{"formula": "silver tetrachloroaurate", "case": "neutral chlorine-on-gold antisite in a sheet, cell size N_atoms = 36", "xc": "HISS", "VBM depth below vacuum [eV]": 8.4}
{"formula": "BiLuO6Sr2", "sg": "P21/c", "case": "(010)-oriented surface, t_film = 8.9 Å", "xc": "HSE12s+SOC", "VBM depth below vacuum [eV]": 6.7}